Computed values

compound, symmetry, method, density of electronic states at εF [per eV per atom]
Cu₂VBr₆, "C2/c, #15", r²SCAN+U+rVV10, 0.15